First-principles data

r²SCAN predicts that a (10-11) slab of Hf6Zn7 (R-3m) (4.4 Å slab) has an electronic density of states near the Fermi level (within about 0.2 eV) of 0.848 states/eV per atom. GGA-PBEsol gives a (101) slab of Sc4ZrN4 (I4/m) (11.4 Å slab) an electronic density of states near the Fermi level (within about 0.2 eV) of 0.450 states/eV per atom. GGA-PBEsol gives a thin film exposing the (100) face of HfNbPd (film thickness ~8 Å, plane indexed on the ordered lattice, Pt replacing the outermost Pd atoms) an electronic density of states near the Fermi level (within about 0.2 eV) of 0.809 states/eV per atom. HSE gives SrNiGe3 (I4mm) an electronic density of states near the Fermi level (within about 0.2 eV) of 0.278 states/eV per atom. r2SCAN+SOC gives a (110) slab of YAlSi (I4_1md) (5.7 Å slab) an electronic density of states near the Fermi level (within about 0.2 eV) of 0.468 states/eV per atom. HSE12s gives a (10-11) slab of Ni2CuSn4 (R-3m) (10.7 Å slab) an electronic density of states near the Fermi level (within about 0.2 eV) of 0.322 states/eV per atom. LDA predicts that a (11-20) slab of CaSn2 (R-3m) (11.1 Å slab) has an electronic density of states near the Fermi level (within about 0.2 eV) of 0.690 states/eV per atom. vdW-DF-cx gives a (101) slab of Ti2WSi2 (P4/mbm) (10.6 Å slab) an electronic density of states near the Fermi level (within about 0.2 eV) of 0.555 states/eV per atom. GGA-PBEsol gives a (110) slab of RuNi3Al4 (P4/mmm) (6.2 Å slab) an electronic density of states near the Fermi level (within about 0.2 eV) of 0.480 states/eV per atom. HSE gives a (10-11) slab of Pt7Ag6 (R-3m) (13.5 Å slab) an electronic density of states near the Fermi level (within about 0.2 eV) of 0.393 states/eV per atom. GGA-PBEsol predicts that a (100) slab of Au5In2 (C2/c) (13.1 Å slab) (remark: doubtful) has an electronic density of states near the Fermi level (within about 0.2 eV) of 0.340 states/eV per atom. HSE gives a (100) slab of NbNi8 (I4/mmm) (3.7 Å slab) an electronic density of states near the Fermi level (within about 0.2 eV) of 0.254 states/eV per atom, a degree of spin polarisation around EF of -10.78 % and a maximum site-projected spin moment of 0.888 μ_B. GGA-PBEsol predicts that a (10-10) slab of TiPdGe (P6_3mc) (10.9 Å slab) has an electronic density of states near the Fermi level (within about 0.2 eV) of 0.831 states/eV per atom. r²SCAN gives Pt2Ga2Al (P-3m1) an electronic density of states near the Fermi level (within about 0.2 eV) of 0.177 states/eV per atom. GGA-PBEsol gives a (010) slab of Ni5Al (Pmmn) (11.1 Å slab) an electronic density of states near the Fermi level (within about 0.2 eV) of 1.322 states/eV per atom, a degree of spin polarisation around EF of -55.14 % and a maximum site-projected spin moment of 0.397 μ_B. MGGAC gives TiPtAuCu (I-4m2) (remark: doubtful: the average over energy may be far from the value at the Fermi level itself, and can even change the other way) an electronic density of states near the Fermi level (within about 0.2 eV) of 0.694 states/eV per atom.